DFT results

DFT (PBEsol) gives Pb2HfNbO6 in P4/mmm, tetragonal (+1.2% biaxial strain in the (110) plane) an a-axis length of 5.774 angstrom, a cell parameter along the c axis of 4.124 angstrom, a mass density of 9.442 g/cm³, a ⟨dNN⟩ of 2.197 angstrom, a smallest first-neighbour distance of hafnium of 2.057 angstrom and a longest Hf–neighbour distance in the first coordination sphere of 2.092 angstrom.